DFT results

We ran SOGGA on a lanthanum-on-radium substitution in tetragonal Ra2VNbO6 (space group I4/mmm, no. 139) (1 in 6) (remark: not the ground state) and found that its electronic density of states near the Fermi level (within about 0.4 eV) is 0.373 states/eV per atom, its DOS spin polarization near EF is 37.44 %, its total spin moment per cell is 4.185 μB and its largest atomic spin magnetic moment is 1.531 μB.

When a copper-on-silver substitution in tetragonal Ba4Rh2Ag (space group I-42d, no. 122) (1 in 4) is calculated with AM05, the electronic density of states near the Fermi level (within about 0.4 eV) is 0.476 states/eV per atom.

When a tin-on-indium substitution in tetragonal PaRu2In (space group I4/mmm, no. 139) (under -0.8% of biaxial strain in the (001) plane, 25% Sn) is calculated with LDA (remark: doubtful: the average over energy may be far from the value at the Fermi level itself, and can even change the other way), the electronic density of states near the Fermi level (within about 0.4 eV) is 1.092 states/eV per atom.

When a neutral V vacancy in Ti3VC2N2 (space group P4/mmm) (32-atom cell) is calculated with r2SCAN, the electronic density of states near the Fermi level (within about 0.4 eV) is 0.368 states/eV per atom.

When a lead-on-aluminum substitution (12-fold site) in tetragonal HfFe4Al8 (space group I4/mmm, no. 139) (1 in 32) is calculated with r2SCAN, the electronic density of states near the Fermi level (within about 0.4 eV) is 0.446 states/eV per atom, the DOS spin polarization near EF is -22.25 %, the total spin moment per cell is 25.89 μB and the largest atomic spin magnetic moment is 2.002 μB.

We ran PBEsol on a potassium-on-strontium substitution (14-fold site) in hexagonal Sr5Bi3 (space group P63/mcm, no. 193) (1 in 20) and found that its electronic density of states near the Fermi level (within about 0.4 eV) is 0.311 states/eV per atom.

When tetragonal Mg3Sc4Ru (space group P4/mmm, no. 123) is calculated with PBEsol, the electronic density of states near the Fermi level (within about 0.4 eV) is 0.862 states/eV per atom.

We ran PBEsol on orthorhombic Zr6NiSi5 (space group Amm2, no. 38) (middle pair) and found that its electronic density of states near the Fermi level (within about 0.4 eV) is 0.575 states/eV per atom.

When a neutral Ag vacancy (site 2 of 3) in CaAg6Al6 (space group C2/m) (26-atom cell) is calculated with r2SCAN, the electronic density of states near the Fermi level (within about 0.4 eV) is 0.281 states/eV per atom.

We ran HSE12s on a cobalt-on-nickel substitution in tetragonal ZrNi2Si2 (space group I4/mmm, no. 139) (1 in 10) and found that its electronic density of states near the Fermi level (within about 0.4 eV) is 0.243 states/eV per atom, its DOS spin polarization near EF is -12.62 %, its total spin moment per cell is 6.647 μB and its largest atomic spin magnetic moment is 1.748 μB.

When tetragonal PtPd5Ag4 (space group P4/mmm, no. 123) is calculated with SCAN+rVV10, the electronic density of states near the Fermi level (within about 0.4 eV) is 0.784 states/eV per atom.

When a neutral calcium vacancy (site 1 of 2) in tetragonal Ca3Mg4La (space group P4/mmm, no. 123) (32-atom cell) is calculated with rev-vdW-DF2, the electronic density of states near the Fermi level (within about 0.4 eV) is 0.988 states/eV per atom.

When A15 Cr3Ir is calculated with HSE06, the electronic density of states near the Fermi level (within about 0.4 eV) is 0.875 states/eV per atom.

We ran optB88-vdW on a neutral iron-on-lanthanum antisite defect in rhombohedral LaTi2FeO6 (space group R3, no. 146) (40-atom cell) and found that its electronic density of states near the Fermi level (within about 0.4 eV) is 0.499 states/eV per atom, its DOS spin polarization near EF is -83.04 %, its total spin moment per cell is 17 μB and its largest atomic spin magnetic moment is 3.501 μB.

When a neutral gold vacancy in cubic AuCu4Sn (space group F-43m, no. 216) (24-atom cell) is calculated with HSEsol, the electronic density of states near the Fermi level (within about 0.4 eV) is 0.312 states/eV per atom.

We ran r2SCAN on a chromium-on-manganese substitution in tetragonal MnNi6Ga (space group P4/mmm, no. 123) (1 in 4) and found that its electronic density of states near the Fermi level (within about 0.4 eV) is 0.703 states/eV per atom, its DOS spin polarization near EF is -17.75 %, its total spin moment per cell is 24.21 μB and its largest atomic spin magnetic moment is 3.653 μB.

We ran r2SCAN on a tin-on-bismuth substitution in monoclinic Ba2In2Bi2P (space group C2/m, no. 12) (1 in 8) and found that its electronic density of states near the Fermi level (within about 0.4 eV) is 0.281 states/eV per atom.

We ran LDA on Cu substituting for Au in Sc5Co2Au (space group Fmmm) (1 in 4) and found that its electronic density of states near the Fermi level (within about 0.4 eV) is 1.118 states/eV per atom.

We ran PBEsol on tetragonal Cs2MoCl4Br2 (space group I4/mmm, no. 139) and found that its electronic density of states near the Fermi level (within about 0.4 eV) is 0.429 states/eV per atom, its DOS spin polarization near EF is 99.59 % and its largest atomic spin magnetic moment is 1.425 μB.

When HfGa2-type TiAl2 is calculated with OFR2, the electronic density of states near the Fermi level (within about 0.4 eV) is 0.441 states/eV per atom.

When tetragonal Zr4AuIn3 (space group P4/mmm, no. 123) is calculated with r2SCAN, the electronic density of states near the Fermi level (within about 0.4 eV) is 0.621 states/eV per atom.

When RuRh8 (space group I4/mmm) is calculated with TM, the electronic density of states near the Fermi level (within about 0.4 eV) is 1.188 states/eV per atom.

We ran LDA on a hafnium-on-titanium substitution (next to 6 Al, 2 Cu and 4 Ti) in orthorhombic Ti6CuAl5 (space group Cmmm, no. 65) (1 in 18) and found that its electronic density of states near the Fermi level (within about 0.4 eV) is 0.929 states/eV per atom.

We ran PBEsol on tetragonal Co4PtNi15 (space group P4/mmm, no. 123) and found that its electronic density of states near the Fermi level (within about 0.4 eV) is 1.381 states/eV per atom, its DOS spin polarization near EF is -67.70 %, its shear modulus (VRH average) is 109.2 GPa, its polycrystalline Young's modulus (Hill) is 283.4 GPa, its elastic modulus C11 is 324.9 GPa and its elastic modulus C12 is 189.1 GPa.

When Se substituting for Te (site 2 of 5) in Pt4S3Te5 (space group P3m1) (1 in 20) is calculated with SCAN+rVV10, the electronic density of states near the Fermi level (within about 0.4 eV) is 0.321 states/eV per atom.

We ran r2SCAN on a molybdenum-on-vanadium substitution in A15 V3Sn (1 in 24) and found that its electronic density of states near the Fermi level (within about 0.4 eV) is 1.208 states/eV per atom.

We ran r2SCAN+rVV10 on a neutral Al-on-Ni antisite in Ni2Al9 (space group P21/c) (44-atom cell) and found that its electronic density of states near the Fermi level (within about 0.4 eV) is 0.326 states/eV per atom.

When an iron-on-ruthenium substitution in tetragonal YbRu2Ge2 (space group I4/mmm, no. 139) (1 in 10) is calculated with MGGAC (remark: 4f moments left out), the electronic density of states near the Fermi level (within about 0.4 eV) is 0.513 states/eV per atom, the DOS spin polarization near EF is -6.89 %, the total spin moment per cell is 2.508 μB and the largest atomic spin magnetic moment is 2.620 μB.

When a neutral molybdenum vacancy (6-fold site) in trigonal Mo2V2S7Te (space group P3m1, no. 156) (36-atom cell) is calculated with rVV10, the electronic density of states near the Fermi level (within about 0.4 eV) is 0.463 states/eV per atom, the DOS spin polarization near EF is -20.06 %, the total spin moment per cell is 5.166 μB and the largest atomic spin magnetic moment is 0.839 μB.

We ran r2SCAN on a neutral tin vacancy in hexagonal Rh6In3B2Sn2 (space group P-62m, no. 189) (26-atom cell) and found that its electronic density of states near the Fermi level (within about 0.4 eV) is 0.441 states/eV per atom.

When a magnesium-on-aluminum substitution in MoSi2-type Au2Al (1 in 9) is calculated with v2-sregTM, the electronic density of states near the Fermi level (within about 0.4 eV) is 0.244 states/eV per atom.

We ran r2SCAN on rhombohedral Fe3Te8 (space group R-3, no. 148) and found that its electronic density of states near the Fermi level (within about 0.4 eV) is 0.415 states/eV per atom, its DOS spin polarization near EF is -1.24 % and its largest atomic spin magnetic moment is 1.812 μB.